Calculated properties

BaV₂P₂ (barium vanadium phosphide) [I4/mmm], C at the P position, 1 in 10
functional: PET-OMAD-S (machine-learned potential)
energy of substitution: 1.79 eV

ThSiSe [I4/mmm], Sb substituting for Si, 1 in 10
functional: r2SCAN
remark: doubtful
energy of substitution: -0.64 eV

CaZn [P63/mmc], Li substituting for Zn (site 2 of 2), 1 in 16
functional: LDA
remark: doubtful: it includes the strain energy of another functional's geometry
energy of substitution: 0.61 eV

Ag-Al compound AgAl₅ [P3̄m1], Pb at the Al position (site 1 of 3), 1 in 20
functional: MACE-MPA-0 (machine-learned potential)
energy of substitution: 1.39 eV

ZnSbI [C2/c], Ag at the Zn position, 1 in 10
functional: r2SCAN+D3(BJ)
energy of substitution: 0.85 eV

V-Pd-Cu compound V₂PdCu [P4/mmm], Zn at the Cu position, 1 in 8
functional: HSE06
energy of substitution: -0.40 eV

As₂SSe₂ [C2/m], Si at the As position (6-fold site), 1 in 12
functional: PBEsol+D3(BJ)
remark: doubtful: it includes the strain energy of another functional's geometry
energy of substitution: -0.58 eV

Pt-Al compound Pt₃Al [P4/mbm], Lu at the Pt position (site 2 of 3), 1 in 24
functional: N12
energy of substitution: -1.54 eV